Calculated properties

Within r2SCAN-D4//ωB97X-D3(BJ), the gas-phase dissociative electron attachment e⁻ + SnMe3(GeH3) → SnMe3 + GeH3⁻ (remark: not checked against measurements) is found to have a thermochemical threshold energy at 0 K of 1.06 eV. dissociative electron capture by gaseous SiFClI2 to give SiFClI + I⁻ was studied in r2SCAN-D4//ωB97X-D3(BJ) (remark: not checked against measurements), where its thermochemical threshold energy at 0 K equals -0.03 eV. Within r2SCAN-D4//ωB97X-D3(BJ), the gas-phase dissociative electron attachment e⁻ + NiCl2(SMe2) → NiCl(SMe2) + Cl⁻ (remark: not checked against measurements) is found to have a thermochemical threshold energy at 0 K of -0.13 eV. dissociative electron ionisation of an isolated MgBr(OH) molecule into MgBr⁺, neutral OH and 2 outgoing electrons was studied in B2GP-PLYP-D3(BJ)//ωB97X-D3(BJ) (remark: not checked against measurements), where its thermochemical threshold energy at 0 K equals 12.21 eV. Within ωB97M-V//ωB97X-D3(BJ), dissociative electron ionisation of an isolated MoCl2(CO)2 molecule into MoCl2(CO)⁺, neutral CO and 2 outgoing electrons (remark: not checked against measurements) is found to have a thermochemical threshold energy at 0 K of 9.73 eV. the gas-phase dissociative ionization e⁻ + LaHCl2 → LaCl2⁺ + H + 2 e⁻ was studied in B2GP-PLYP-D3(BJ)//ωB97X-D3(BJ) (remark: not checked against measurements), where its thermochemical threshold energy at 0 K equals 8.68 eV. the gas-phase ion-pair formation e⁻ + GaBr3(PMe3) → GaBr3⁻ + PMe3⁺ + e⁻ was studied in PBE0-D3(BJ)//ωB97X-D3(BJ) (remark: not checked against measurements), where its thermochemical threshold energy at 0 K equals 7.16 eV. Within PBE0-D3(BJ)//ωB97X-D3(BJ), the gas-phase ion-pair formation e⁻ + CoClBr2 → CoBr2⁺ + Cl⁻ + e⁻ (remark: not checked against measurements; a ground state's spin is unsure) is found to have a thermochemical threshold energy at 0 K of 8.44 eV. the gas-phase dissociative ionization e⁻ + PtMe → Pt⁺ + CH3 + 2 e⁻ was studied in ωB97M-V//ωB97X-D3(BJ) (remark: not checked against measurements), where its thermochemical threshold energy at 0 K equals 11.61 eV. the gas-phase dissociative electron attachment e⁻ + Ta(NEt2) → Ta⁻ + NEt2 was studied in r2SCAN-D4//ωB97X-D3(BJ) (remark: not checked against measurements; an atom's spin-orbit lowering may be too small), where its thermochemical threshold energy at 0 K equals 3.43 eV. Within ωB97M-V//ωB97X-D3(BJ), the gas-phase ion-pair formation e⁻ + Hf(iPr)Cl3 → HfCl3⁻ + iPr⁺ + e⁻ (remark: not checked against measurements) is found to have a thermochemical threshold energy at 0 K of 8.94 eV. dissociative electron capture by gaseous TiClBr to give TiCl + Br⁻ was studied in PBE0-D3(BJ)//ωB97X-D3(BJ) (remark: not checked against measurements), where its thermochemical threshold energy at 0 K equals 1.04 eV. the gas-phase dissociative electron attachment e⁻ + Mo(PhEt)(CO)2 → Mo(PhEt)(CO)⁻ + CO (PhEt: ethylbenzene) was studied in r2SCAN-D4//ωB97X-D3(BJ) (remark: not checked against measurements), where its thermochemical threshold energy at 0 K equals 1.51 eV. Within B2GP-PLYP-D3(BJ)//ωB97X-D3(BJ), the gas-phase ion-pair formation e⁻ + Mn(MeCp)(CO) → Mn(CO)⁺ + MeCp⁻ + e⁻ (remark: not checked against measurements; spin-contaminated) is found to have a thermochemical threshold energy at 0 K of 7.76 eV. OH⁻ formation from ReO3(OH) by gas-phase DEA with loss of neutral ReO3 was studied in r2SCAN-D4//ωB97X-D3(BJ) (remark: not checked against measurements), where its thermochemical threshold energy at 0 K equals 3.10 eV. Within PBE0-D3(BJ)//ωB97X-D3(BJ), dissociative ionization of gas-phase TeH(SiH3) by electron impact to give Te(SiH3)⁺ + H + 2e⁻ (remark: not checked against measurements) is found to have a thermochemical threshold energy at 0 K of 11.17 eV. Within PBE0-D3(BJ)//ωB97X-D3(BJ), the gas-phase dissociative ionization e⁻ + NbEtF4 → NbF4⁺ + C2H5 + 2 e⁻ (remark: not checked against measurements) is found to have a thermochemical threshold energy at 0 K of 10.33 eV. electron-impact ion-pair formation from gas-phase PbBr2 giving PbBr⁺ and Br⁻ was studied in PBE0-D3(BJ)//ωB97X-D3(BJ) (remark: not checked against measurements), where its thermochemical threshold energy at 0 K equals 6.99 eV. the gas-phase dissociative electron attachment e⁻ + SiF2(OH)2 → SiF2(OH) + OH⁻ was studied in r2SCAN-D4//ωB97X-D3(BJ) (remark: not checked against measurements), where its thermochemical threshold energy at 0 K equals 4.05 eV. Within r2SCAN-D4//ωB97X-D3(BJ), the gas-phase dissociative ionization e⁻ + InMe2(CH2Ph) → InMe(CH2Ph) + CH3⁺ + 2 e⁻ (remark: not checked against measurements) is found to have a thermochemical threshold energy at 0 K of 12.49 eV. the gas-phase dissociative ionization e⁻ + Al(NEtMe)2 → Al(NEtMe)⁺ + NEtMe + 2 e⁻ was studied in PBE0-D3(BJ)//ωB97X-D3(BJ) (remark: not checked against measurements), where its thermochemical threshold energy at 0 K equals 9.55 eV. the gas-phase ion-pair formation e⁻ + InPhCl2 → InPhCl⁺ + Cl⁻ + e⁻ was studied in r2SCAN-D4//ωB97X-D3(BJ) (remark: not checked against measurements), where its thermochemical threshold energy at 0 K equals 7.16 eV. the gas-phase dissociative electron attachment e⁻ + IrCp(CO)(PH3) → Ir(CO)(PH3)⁻ + Cp was studied in PBE0-D3(BJ)//ωB97X-D3(BJ) (remark: not checked against measurements), where its thermochemical threshold energy at 0 K equals 2.70 eV. Within B2GP-PLYP-D3(BJ)//ωB97X-D3(BJ), electron-impact ion-pair formation from gas-phase BiOCl giving BiCl⁺ and O⁻ (remark: not checked against measurements) is found to have a thermochemical threshold energy at 0 K of 10.31 eV.